DFT results

Compound, Space group, Case, Method, Remark, Result
CsRb3Cd2Sn2, Pm, "point defect Cs_Rb^0 (site 1 of 3), 32 atoms per supercell", B1WC, -, theoretical largest spacing between adjacent energy levels near the Fermi level 0.883 eV; theoretical occupied-unoccupied gap 0.883 eV
(100)-oriented BaRu2O6 surface, Pbam, 6.0 Å thick film, r2SCAN+D3(BJ)-ATM, -, surface energy per unit area 0.97 J/m^2
Na2TlInS4, P2/m, "point defect Va_Tl^0, 32 atoms per supercell", CAM-B3LYP, doubtful, theoretical largest spacing between adjacent energy levels near the Fermi level 3.052 eV; theoretical occupied-unoccupied gap 3.052 eV
Bi4Se4I3Cl, Pm, -, r²SCAN, -, avg. distance from I to its 2 NNs 3.226 angstrom; avg. distance from Cl to its 2 NNs 2.912 angstrom